crystal & system & theory & remark & net Co atom uptake per ALD cycle at 300 °C [atoms/nm²] & net Si atom uptake per ALD cycle at 300 °C [atoms/nm²] & net Co atom uptake per ALD cycle at 400 °C [atoms/nm²] & net Si atom uptake per ALD cycle at 400 °C [atoms/nm²] \\
\hline
thermal ALD of CoSi2 on Si-terminated CoSi2(111) from Co(CH2CHCH2)(CO)3, then SiH3N(CH3)2 & doses: 10 Pa for 2 s then 100 Pa for 10 s, with 5 s purges & a mean-field microkinetic model on r2SCAN+rVV10//rev-vdW-DF2 (worse than guessing on published processes) & this model missed its lab check; growth from the precursor alone may be false; the model has no sink for the precursor's carbon, so any that stays limits growth; unlimited, CVD-like growth from an endless supply of gas, with solid C favoured & 2.7 & 5.4 & 8.6 & 17 \\